Calculated properties

| Compound | Symmetry | Method | Result |
|---|---|---|---|
| NaAgF6 | R-3 | r²SCAN | hole mass (in the ab plane) 5.2 m_e; hole mass (along c) 3.8 m_e |
| Na2Be2F7 | C2/m | r²SCAN | hole mass (along b) 5.1 m_e; hole mass (at 3° from the normal to the ab plane) 7.6 m_e; hole mass (at 3° from a) 23 m_e |
| antarcticite (CaCl2·6H2O) | - | r²SCAN+rVV10 | hole mass (in the ab plane) 26 m_e; hole mass (along c) 0.86 m_e |
| NaAuThSe3 | Cmcm | r²SCAN+rVV10 | hole mass (along a) 0.36 m_e; hole mass (along c) 1.5 m_e; hole mass (along b) 48 m_e |
| Pr2Mn3Sb4S12 | P-1 | r²SCAN | hole mass (at 8° from [1−10]) 1.6 m_e; hole mass (at 4° from c) 3.4 m_e; hole mass (at 27° from the normal to the bc plane) 14 m_e |
| Mg2MnMoO6 | P1 | r²SCAN+U | hole mass (at 6° from c) 0.96 m_e; hole mass (at 16° from a) 2.5 m_e; hole mass (at 16° from the normal to the ac plane) 2.5 m_e |
| Sr2SnS4 | Ama2 | r²SCAN+rVV10 | hole mass (along a) 1.7 m_e; hole mass (along b) 2.4 m_e; hole mass (along c) 2.7 m_e |
| Tl2SrHgBr6 | R3 | r²SCAN+rVV10 | hole mass (in the ab plane) 3.2 m_e; hole mass (along c) 5.5 m_e |
| dilithium peroxide | P4_2/mnm | r²SCAN | hole mass (in the ab plane) 2.7 m_e; hole mass (along c) 3.4 m_e |
| Rb2MnSe2 | Ibam | r²SCAN+rVV10 | hole mass (along c) 3.0 m_e; hole mass (along a) 20 m_e; hole mass (along b) 33 m_e |
| C3H9N3O2 | P2_12_12_1 | r²SCAN+rVV10 | hole mass (along a) 2.9 m_e; hole mass (along c) 10 m_e; hole mass (along b) 14 m_e |
| HoYCBr2 | P3m1 | r²SCAN+rVV10 | hole mass (in the ab plane) 1.3 m_e; hole mass (along c) 24 m_e |
| Ca2AgScTe4 | P2/m | r²SCAN+rVV10 | hole mass (along b) 0.22 m_e; hole mass (at 8° from [101]) 0.73 m_e; hole mass (at 7° from [10−1]) 2.0 m_e |
| LiHgNpCl6 | P312 | r²SCAN+rVV10 | hole mass (in the ab plane) 12 m_e; hole mass (along c) 9.1 m_e |
| Rb2RuO2F4 | C2/m | r²SCAN | hole mass (along b) 6.6 m_e |
| Bi2NpO6 | Pnnm | r²SCAN | hole mass (along a) 37 m_e |